Q: What does r2SCAN+rVV10 give for Y$_6$InSi$_2$Se$_3$ (C2/m)?
A: The interband ε2 (3 eV) is 7.4 and the interband ε2 (5 eV) is 6.7.

Task: estimate the DFT-HSE06 result for ZnIn$_2$GeN$_4$ (I-42m).
Answer: theoretical least direct gap 1.54 eV and theoretical band gap with spin-orbit coupling 1.54 eV

Q: What does DFT-r2SCAN give for La$_3$Pd$_6$Ga$_2$ (Im-3m) (remark: metallic, and in good metals electrons carry most of the heat)?
A: The bulk over shear modulus is 2.06, the longitudinal sound speed is 3.81 km/s, the transverse sound speed is 2.07 km/s, the mean sound speed is 2.31 km/s, the Debye temperature is 252 K and the minimum lattice thermal conductivity is 0.59 W/(m K).

Task: estimate the DFT-HSE06 result for Mg4CdS5 (I-4m2).
Answer: theoretical least direct gap 3.74 eV and theoretical band gap with spin-orbit coupling 3.72 eV